MoN (space group Pnma), O migration by the interstitial mechanism, at rest O takes a site of N and pushes that atom out; RPBE on rescaled r2SCAN geometries (remark: not checked against measurements; the lowest interstitial has a host atom off its site, which may take a high barrier to reach; in the undisturbed crystal it would dissolve less, bind to vacancies much more strongly and perhaps move faster; the small cell strains the saddle, raising its energy; one hop wasn't confirmed by a DFT saddle, so a barrier may be higher; a lower path may have been missed; reaching this path from the most stable site may cost more); migration energy for three-dimensional diffusion excluding zero-point energy: 3.17 eV; Em for 3D diffusion (incl. r2SCAN ZPE): 3.20 eV
RuAl (space group Pm3̄m), Iᵢ migration, host Al pushed off its site and replaced by I in the relaxed initial state; PBEsol on rescaled r2SCAN geometries (remark: not checked against measurements; the lowest interstitial has a host atom off its site, which may take a high barrier to reach; the small cell strains the interstitial, raising its energy; the small cell strains the saddle, raising its energy; reaching this path from the most stable site may cost more); migration energy for three-dimensional diffusion excluding zero-point energy: 1.79 eV; Em for 3D diffusion (incl. r2SCAN ZPE): 1.78 eV
RhSi (space group Pnma), Iᵢ migration, host Si pushed off its site and replaced by I in the relaxed initial state; r2SCAN (remark: not checked against measurements; the lowest interstitial has a host atom off its site, which may take a high barrier to reach; the small cell strains the interstitial, raising its energy; the small cell strains the saddle, raising its energy; a lower path may have been missed); migration energy for three-dimensional diffusion excluding zero-point energy: 3.18 eV; ZPE-corrected migration barrier for 3D diffusion: 3.17 eV
NiSi₂ (space group Fm3̄m), Fᵢ migration; r2SCAN+rVV10 on rescaled r2SCAN geometries (remark: not checked against measurements); migration energy for three-dimensional diffusion excluding zero-point energy: 1.01 eV; Em for 3D diffusion (incl. r2SCAN ZPE): 1.01 eV
IrO2 (space group P42/mnm), Cl migration by the interstitial mechanism, at rest Cl takes a site of O and pushes that atom out; r2SCAN+rVV10 on rescaled r2SCAN geometries (remark: not checked against measurements; an unconverged hop may be higher; a lower path may have been missed; reaching this path from the most stable site may cost more); migration energy for three-dimensional diffusion excluding zero-point energy: 0.91 eV; Em for 3D diffusion (incl. r2SCAN ZPE): 0.91 eV
NbB₂ (space group P6/mmm), Hᵢ migration; PBEsol on rescaled r2SCAN geometries (remark: not checked against measurements; the real crystal is probably full of vacancies, unlike this ideal one); migration energy for three-dimensional diffusion excluding zero-point energy: 1.24 eV; Em for 3D diffusion (incl. r2SCAN ZPE): 1.22 eV
Al (space group Fm3̄m), Sᵢ migration; r2SCAN (remark: not checked against measurements; the barrier differs much at the rougher settings that chose the path); migration energy for three-dimensional diffusion excluding zero-point energy: 0.44 eV; ZPE-corrected migration barrier for 3D diffusion: 0.41 eV
TiB₂ (space group P6/mmm), Cᵢ migration; r2SCAN (remark: not checked against measurements; one hop wasn't confirmed by a DFT saddle, so a barrier may be higher; reaching this path from the most stable site may cost more); migration energy for three-dimensional diffusion excluding zero-point energy: 0.70 eV; ZPE-corrected migration barrier for 3D diffusion: 0.64 eV